Computed values

[optB88-vdW] ordered In0.4Ga0.6P in I-4m2, No. 119, (100) slab, 7.9 Å film: calculated band-gap energy = 1.20 eV; vs observed: In0.4Ga0.6P (alloy, F-43m): band gap = 1.85 eV (approximate, 30-35 nm film made by In ion implantation into GaP(111) and annealing)